Computed values

| Formula | Case | Theory | Remark | Result |
|---|---|---|---|---|
| a-Si3N4 with 4.3 NH2/nm² and 4.3 NH/nm² | surface N atom (bonded to 3 Si, and to Hf of the adsorbate; 1.5 Å below the adsorbate-free surface's top heavy atom) beside intact adsorbed HfCl4, coverage 0.86 per nm² | PBEsol ΔSCF on r²SCAN+rVV10 geometries | its lab check passed, but had no case like this; one small patch, and a learned potential made the glass; the surface is metastable, as it has a lower form | E_B(N 1s) (adsorbate-free surface E_vac = 0, calibrated to one experimental line) 402.10 eV; ΔBE(N 1s) vs. the substrate peak 0.93 eV |
| silanol-terminated SiO2 (α-cristobalite, (101) face) with 4.9 single ≡Si–OH sites per nm² | N atom (in C12H33N4Ti; bonded to 2 C and Ti; N-C 1.45 to 1.46 Å, N-Ti 1.90 Å; one of 2 alike) of reacted Ti(NEtMe)4 (turned into C12H33N4Ti (with H from the slab, on O)), coverage 0.61 per nm² | PBEsol ΔSCF on r²SCAN+rVV10 geometries | its lab check passed, but had no case like this; other products may be lower | E_B(N 1s) (adsorbate-free surface E_vac = 0, calibrated to one experimental line) 403.07 eV |